Calculated properties

Within harmonic transition-state theory on r2SCAN+rVV10//rev-vdW-DF2, the reaction AlCpI* → Al(Cp)* + I* on Al/Rh-terminated RhAl(110) (remark: the same calculation in rev-vdW-DF2 missed its lab check on barriers; the barrier may be far too high, as the path may not begin at the reactant's lowest pose) is found to have a log10 of the forward rate constant in s⁻¹ (200 °C) of 7.0, a log10 of the forward rate constant in s⁻¹ (300 °C) of 8.3, a log10 of the forward rate constant in s⁻¹ (400 °C) of 9.1 and a log10 of the backward rate constant in s⁻¹ (300 °C, per site at unit coverages) of 1.7.
Within harmonic transition-state theory on rev-vdW-DF2, the reaction Ru(PhEt)(chd)* → Ru(PhEt)* + chd* on Ru(0001) precovered with 5.0 H per nm² (1.59 nm² cell, PhEt: ethylbenzene, chd: 1,3-cyclohexadiene) (remark: this method missed its lab check on clean surfaces' barriers; the search may have missed a lower arrangement of the layer; no saddle, and the path may rise further; may be too fast, as any rise to the separated fragments isn't counted) is found to have a log10 of the forward rate constant in s⁻¹ (200 °C) of -19.1, a log10 of the forward rate constant in s⁻¹ (300 °C) of -13.6, a log10 of the forward rate constant in s⁻¹ (400 °C) of -9.7 and a log10 of the reaction probability per collision from the gas (300 °C, if the layer doesn't block it) of -15.2.
the [Ga(NH3)2(H2O)4]3+ cation in aqueous media (octahedral coordination, spin singlet) was studied in B3LYP-D4/C-PCM with no outer waters, where its bond length from Ga to ammonia equals 2.025 Å, its shortest bond length from Ga to water equals 2.038 Å and its longest bond length from Ga to water equals 2.051 Å.
Within HSE06 hybrid DFT, Mg at the Hf position (Mg_Hf) in HfZrO4 (P21, #4) (ordered alloy, chemical potentials referenced to the elemental phases) (remark: a hybrid suits this metal reservoir poorly; not checked against measurements) is found to have a formation energy with Fermi level in mid gap of 4.31 eV, a most stable charge with Fermi level in mid gap of -2 e, a formation energy with Fermi level at valence band top (charge +2) of 6.54 eV, a formation energy with Fermi level at valence band top (charge 0) of 7.23 eV and a formation energy with Fermi level at valence band top (charge -2) of 10.06 eV.
Within LAK on r2SCAN geometries, an In atom (bonded to 5 O at 1.99 to 2.31 Å) in amorphous In-Ga-Zn oxide (In:Ga:Zn = 4:2:3) (defect-free, quenched sample 5) (remark: such values missed their lab check, which had only other elements; a learned potential made the glass) is found to have a quadrupole coupling C_Q of ¹¹⁵In of -222 MHz.
AlCl3/W(110), clean surface (non-dissociative adsorption, θ = 0.88 nm⁻²) was studied in rev-vdW-DF2 (remark: the same calculation in r2SCAN+rVV10 missed its lab check; at best metastable, as a reacted form is lower in r2SCAN+rVV10), where its adsorption energy (against half a free Al2Cl6 molecule) equals -1.82 eV.
Within HSE06 on r2SCAN+rVV10 geometries, Ca/Zr co-substituted wurtzite GaN with cation-site fractions of 12.5% Ca and 12.5% Zr (zero pressure, single Ga36Ca6Zr6N48 SQS realization, lowest switching path found with all atoms free to move independently, 48 f.u.) is found to have a calculated band gap (at the transition state) of 2.39 eV.
polar o-Hf0.5Zr0.5O2 co-doped on the cation sublattice with In (3.12%) and Ta (3.12%) (σ = 0, Hf15Zr15InTaO64 SQS (one configuration), homogeneous P reversal through Pbcm, O anions traversing the metal planes) was studied in HSE06 on r2SCAN+rVV10 geometries, where its calculated band gap (at the transition state) equals 5.35 eV.
the addition channel of the gas-phase MoOF4 + NH3 reaction leading to Mo(NH2)(OH)F4 was studied in ωB97M-V//ωB97X-D3(BJ) (remark: not checked against measurements), where its reaction enthalpy at 298 K equals 61.6 kJ/mol, its Gibbs energy of reaction at 100 °C and 1 bar equals 114.2 kJ/mol, its Gibbs energy of reaction at 200 °C and 1 bar equals 128.2 kJ/mol, its Gibbs energy of reaction at 300 °C and 1 bar equals 142.0 kJ/mol and its Gibbs energy of reaction at 400 °C and 1 bar equals 155.5 kJ/mol.
Within transition-state theory with Eckart tunneling on PBE0-D3(BJ)//ωB97X-D3(BJ), the gas-phase protolysis Pt(CH3)3Cp + HCOOH → Pt(HCOO)(CH3)2Cp + CH4 (remark: the same calculation in ωB97M-V missed its lab check on rates) is found to have a log10 of the rate constant in cm³ molecule⁻¹ s⁻¹ (100 °C, high-pressure limit) of -31.4, a log10 of the rate constant in cm³ molecule⁻¹ s⁻¹ (200 °C, high-pressure limit) of -28.2, a log10 of the rate constant in cm³ molecule⁻¹ s⁻¹ (300 °C, high-pressure limit) of -26.0 and a log10 of the rate constant in cm³ molecule⁻¹ s⁻¹ (400 °C, high-pressure limit) of -24.4.
Within DFT-LDA, a parallel bilayer of BN midway between Ab Bc and Ab Ca stacking (εxx = εyy = +2%, atomic planes listed from the bottom, A/B/C for anions and a/b/c for cations) (remark: not checked against measurements) is found to have an energy relative to Ab Bc stacking of 5.14 meV per unit cell and an interlayer spacing between the facing atomic planes of 3.271 Å.
An O atom (of a hydroxyl; neighbours Zn at 2.06 Å (which has 4 O), Zn at 2.07 Å (4 O), In at 2.24 Å (6 O); H at 0.969 Å; 0.97 Å from the defect) at interstitial H (charge -1; as a hydroxyl; nearest metals Zn at 2.6 Å, Zn at 2.7 Å, In at 2.7 Å, In at 2.9 Å and Zn at 3.4 Å) in amorphous InGaZnO4 was studied in HSE06 ΔSCF on r2SCAN geometries (remark: a learned potential made the glass; it may ionize in a larger cell; metals trap two of the electrons, and in HSE06 such forms are almost never as stable as charge +1; without the cell's charged background, about 0.2 eV higher per unit of positive charge), where its core-level O 1s binding-energy shift (relative to its element's mean in the defect-free film) equals 1.93 eV.